r²SCAN+D4 predicts that ordered KBr₀.₇₅Cl₀.₂₅ in Im-3m, No. 229 has a harmonic average of the effective mass of holes over crystal directions of 1.095 m0 and an excess enthalpy over a mechanical mixture of Pm-3m KCl and Pm-3m KBr of 7.298 meV atom⁻¹.
PBE+D3(BJ) gives the (100) surface plane of ordered Ga₀.₈Al₀.₂As in Imm2, No. 44 (6.0 Å thick film) (remark: doubtful: it includes the strain energy of another functional's geometry) a surface formation energy of 0.90 J m⁻².
PW91 predicts that the (001) surface plane of TiGeSi in C2/c, No. 15 (10.8 Å thick film) (remark: doubtful: it includes the strain energy of another functional's geometry) has a surface formation energy of 1.59 J m⁻².
PET-OMat-S+D3(BJ) (machine-learned potential) predicts that the (11-20) surface plane of ordered Hg₀.₂₅Mg₀.₇₅S₀.₅Te₀.₅ in P3m1, No. 156 (10.8 Å thick film) has a surface formation energy of 0.37 J m⁻².
PBEsol gives Fe_Rh (site 2 of 3) in Ru₇Rh₃ in P3m1, No. 156 (dopant: Fe, 16.7%) (remark: doubtful) a lattice constant c of 21.21 Å, a mean distance between the dopant and its 12 nearest neighbours of 2.615 Å and a volumetric strain based on volume per atom of -0.910 %.
PET-OMat-S (machine-learned potential) gives neutral Se_Pb (next to 4 S and 2 Se) in ordered PbSe₀.₂₅S₀.₇₅ in Pm-3m, No. 221 (32-atom cell, μ_i = μ_i(pure element)) an E_form of 2.56 eV.
PBEsol gives the (11-20) surface plane of ZrTaC₂ in R-3m, No. 166 (8.0 Å thick film) a mean nearest-neighbour (NN) spacing of 2.165 Å, a film thickness t from the outermost nuclear positions of 6.341 Å and a minimum interatomic distance of 2.064 Å.
r2SCAN gives neutral V_N in WRuN in P4/nmm, No. 129 (24-atom cell, μ_i = μ_i(pure element)) an E_form of 0.58 eV.
PBEsol gives In_Cd in ordered Cd₀.₅Mg₀.₅Te in P3m1, No. 156 (dopant: In, 11.1%) a calculated largest spacing between adjacent energy levels near the Fermi level of 0.969 eV and a calculated HOMO-LUMO gap of 0.000 eV.
PBE predicts that the (11-20) surface plane of CoSe (cobalt(II) selenide) in P6₃/mmc, No. 194 (5.3 Å thick film) has a work function φ of 4.87 eV.
PBEsol predicts that neutral V_Se in ordered Cd₀.₅Zn₀.₅S₀.₇₅Se₀.₂₅ in P3m1, No. 156 (32-site supercell) has a mean outward relaxation of the nearest neighbours around the defect of -0.234 Å and a maximum host-atom displacement of 0.733 Å.
PBEsol gives Sc₃Al₂GaN₆ in C2/m, No. 12 an incompressibility of 219 GPa.
rev-vdW-DF2 predicts that Sb substituting for W in WMoSe4 in P-6m2 (under +2.4% of biaxial strain in the (0001) plane, 1 in 4) has a substitution energy E_sub of 4.25 eV.
SevenNet-0+D3(BJ) (machine-learned potential) gives the (110) surface plane of SiCO₄ in C222₁, No. 20 (4.4 Å thick film) a surface formation energy of 0.62 J m⁻².
PET-OMat-S (machine-learned potential) predicts that the (11-20) surface plane of GaBP₂ in P3m1, No. 156 (3.5 Å thick film) has a surface formation energy of 0.39 J m⁻².
r2SCAN predicts that a neutral Te vacancy (site 3 of 3) in Pb4SnSe2Te3 in Cm (30-atom cell) has a calculated largest spacing between adjacent energy levels near the Fermi level of 0.699 eV and a calculated HOMO-LUMO gap of 0.699 eV.